First-principles data

Compound	Space group	Case	Method	Remark	Result
hydroxylated monoclinic HfO2(-111) (2.3 terminal and 2.3 bridging OH per nm²) with OH replaced by Cl at 3.1 per nm²	-	recoil ejection of Hf from the surface, θ = 0° kick along the outward normal to Hf, anchored by 5 Hf-O and 2 Hf-Cl bonds, 1.83 Å below the highest atom, 1.31 nm² cell, 0 K	r²SCAN	on a coarse k-mesh that may miss the band edges	calculated energy gap of the slab prior to the recoil event 4.53 eV
cubic MgO (111)	Fm-3m	17.0 Å slab with stepped termination, surface cell a = 5.93 Å, b = 5.93 Å, γ = 60°	r²SCAN	may depend on the slab's thickness; on a k-mesh that may miss the band edges	calculated slab band gap including surface states 2.78 eV